r2SCAN meta-GGA gives tetragonal SrNiC<sub>2</sub> (strontium nickel carbide) (P4<sub>1</sub>) a crystal density of 5.11 g/cm^3, an energy relative to competing phases of -56 meV/atom and a cohesive energy of 5.62 eV per atom.
r2SCAN+rVV10 predicts that tetragonal TlGaO<sub>2</sub> (thallium gallium oxide) (I-42d) has a volume of 15.8 A^3/atom.
DFT (PBEsol) gives the (100) face of tetragonal La<sub>4</sub>Bi<sub>2</sub>Sb (lanthanum bismuth antimonide) (I-42d) a γ<sub>surf</sub> of 0.89 J/m^2.
r2SCAN meta-GGA gives rhombohedral Hf-Ta-Mo-Re compound Hf<sub>3</sub>Ta<sub>4</sub>Mo<sub>4</sub>Re (R3m) an E<sub>form</sub> of -0.16 eV per atom.
HSE06 hybrid DFT predicts that Pb2TiPoO6 (C2/m) has a high-frequency dielectric constant ε<sub>∞</sub> of 6.84, a lowest optical phonon frequency at Γ of -202 cm-1 and a highest zone-centre vibrational frequency including the LO shift of 730 cm-1.
r2SCAN meta-GGA gives Sr4GeSiB4O14 (P1) an E<sub>form</sub> of -2.89 eV per atom.
r2SCAN, with independent particles predicts that hexagonal Ta<sub>2</sub>Hf<sub>3</sub>Si<sub>3</sub>B (P6<sub>3</sub>/mcm) has a k<sub>film</sub>(365 nm) of 2.43 and a refractive index n of the film at 365 nm of 2.85.
Meep, on r2SCAN with the gap of HSE06 predicts that pyrochlore bismuth platinate has a wire-grid polarisation extinction ratio for 248 nm light of 41.5 dB and an optical transmission through the wire-grid polarizer (WGP) at 248 nm of 32 %.